Computed values

K2CaCl6 (C2/m); r2SCAN+rVV10; nearest-neighbour Cl–Cl distance: 2.10 angstrom; NN Ca–Cl separation: 2.69 angstrom; NN K–Cl separation: 3.02 angstrom
BaPdTlPb (Cmc21); r²SCAN; NN Pd–Pb separation: 2.88 angstrom; NN Pd–Tl separation: 2.91 angstrom; NN Ba–Pd separation: 3.35 angstrom
AgBi2CuSe4 (Pmn21); r2SCAN+rVV10; NN Cu–Se separation: 2.39 angstrom; NN Ag–Se separation: 2.63 angstrom; NN Bi–Se separation: 2.71 angstrom
Ba3CdGe2O8 (P-3m1); r²SCAN; NN Ge–O separation: 1.72 angstrom; NN Cd–O separation: 2.27 angstrom; NN Ba–O separation: 2.44 angstrom
Hf2BiP (P63/mmc); r²SCAN; NN Hf–P separation: 2.57 angstrom; NN Hf–Bi separation: 3.00 angstrom
Zn4MnSe5 (R3m); r²SCAN; NN Zn–Se separation: 2.45 angstrom; NN Mn–Se separation: 2.50 angstrom
ZnNiF4 (C2/c); r2SCAN+U; NN Zn–F separation: 1.98 angstrom; NN Ni–F separation: 2.00 angstrom
Nb2Rh2GaSb (I-42d); r²SCAN; NN Nb–Rh separation: 2.57 angstrom; NN Rh–Ga separation: 2.61 angstrom; NN Rh–Sb separation: 2.64 angstrom
TiNiAs2 (Pnma); r²SCAN; NN Ni–As separation: 2.37 angstrom; NN Ti–As separation: 2.57 angstrom
ScNiZn4 (Pmma); r²SCAN; NN Ni–Zn separation: 2.30 angstrom; NN Sc–Ni separation: 2.47 angstrom; nearest-neighbour Zn–Zn distance: 2.56 angstrom
Sc3RuPt2Ga3 (P-62m); r²SCAN; NN Ru–Ga separation: 2.59 angstrom; NN Pt–Ga separation: 2.68 angstrom; NN Sc–Pt separation: 2.80 angstrom
CsBiHgBr6 (P312); r2SCAN+rVV10; NN Hg–Br separation: 2.82 angstrom; NN Bi–Br separation: 2.87 angstrom; NN Cs–Br separation: 3.56 angstrom